First-principles data

1. La2Pt4Si3Sb (P-4m2, #115): r2SCAN mean Bader charge on lanthanum atoms 1.65 e, mean Bader charge on platinum atoms -1.38 e, mean Bader charge on silicon atoms 0.60 e, mean Bader charge on antimony atoms 0.43 e
2. Sr2Pd4AuSn3 (P-4m2, #115): r2SCAN principal component of the electric field gradient at the strontium site 1.00 ×10²¹ V/m², asymmetry parameter η of the Sr EFG tensor 0.65, modulus of the strontium nuclear quadrupole coupling e²Qq/h 7.38 MHz, maximum strontium nuclear quadrupole resonance (NQR) frequency 1.19 MHz
3. KCu2Sc3Se6 (C2/m): r2SCAN mean Bader charge on potassium atoms 0.87 e, mean Bader charge on copper atoms 0.32 e, mean Bader charge on scandium atoms 1.78 e, mean Bader charge on selenium atoms -1.14 e
4. K3Tl4I8 (C2/m, #12): r2SCAN+rVV10 average atomic basin volume of potassium from Bader analysis 22.7 Å^3, average atomic basin volume of thallium from Bader analysis 32.4 Å^3, average atomic basin volume of iodine from Bader analysis 54.9 Å^3
5. SrCaHgPb (F-43m, #216): r2SCAN electron DOS mass mde 1.6 m_0, conduction band effective density of states Nc at 300 K 4.9e+19 per cm³, splitting between the lowest and second-lowest conduction bands 0.04 eV, hole effective mass mh* 0.16 m_0, density of states effective mass of holes 2.5 m_0, valence band effective density of states Nv at 300 K 1e+20 per cm³
6. Ca2Ir3PdGa4 (P-4m2, #115): r2SCAN D(EF) with spin-orbit interaction 0.36 per eV per atom
7. BeGeN2 (Pna2_1, #33): r2SCAN m*h,b 0.80 m_0, hole effective mass along the a axis 1.8 m_0, effective mass of holes in the c direction 1.9 m_0
8. Ti4GeN2 (Cmcm, #63): r2SCAN shear elastic modulus 115 GPa, Young's modulus E 289 GPa, Poisson coefficient 0.26, mass density 5.63 g cm⁻³, B 201 GPa, universal anisotropy 0.32